[rev-vdW-DF2 on r2SCAN+rVV10 geometries] organosilicate glass (SiCOH) with CH2 as a quarter of its bridges (modelled as Si32C16O48H32), reaction Si-C + HBr → Si-Br + H-C of one molecule with one Si-C bond, at one 1.87 Å bond picked for a low transition state, with the attacked Si bonded to 2 O and 2 C, and the leaving C to 2 H and 2 Si at angles of 108°, 108° and 120° to the bond (remark: not checked against measurements; the glass is a bond-switching model): insertion energy of the intact molecule from the gas phase to a site beside the bond in the empty glass = -0.11 eV